{"compound": "K3BrO", "space_group": "Pm-3m, cubic", "system": "on the lattice of K3AuO", "method": "GGA-PBEsol", "me* [m₀]": 0.34}
{"compound": "ZnSiN2", "space_group": "P3m1, trigonal", "method": "PET-OMAD-S (machine-learned potential)", "shear modulus (VRH average) [GPa]": 95.32, "E_Hill [GPa]": 243.5, "elastic tensor component C11 [GPa]": 322.9, "elastic tensor component C12 [GPa]": 124.5, "elastic tensor component C13 [GPa]": 89.39, "elastic tensor component C33 [GPa]": 386.4}